At the r2SCAN meta-GGA level, orthorhombic ordered In<sub>0.75</sub>Ga<sub>0.25</sub>P<sub>0.5</sub>Sb<sub>0.5</sub> in Amm2, orthorhombic shows a K<sub>0</sub> of 56 GPa.

According to EAM (force field), Ag9Cu in P4/m has a K<sub>0</sub> of 107 GPa.